First-principles data

We ran r2SCAN on HSE06 geometries on a Sn–Zn defect pair (Sn(In)–Zn(Ga)) in InGaZnO4 (space group P2/m) (Ga and Zn ordered in rows, charge +1, spin 1/2, on the In site with 6 O at a mean 2.19 Å, about Cs symmetry, nucleus: O with 1 Zn at 2.00 Å and 3 In at 2.16 to 2.17 Å, 2.89 Å from the atom with the most spin, mean of 2 alike) (remark: in a test radical the isotropic part was over 25% off the all-electron value) and found that its isotropic ¹⁷O hyperfine coupling a is -7.84 MHz and its axial ¹⁷O hyperfine coupling b (A∥ = a + 2b) is -8.17 MHz.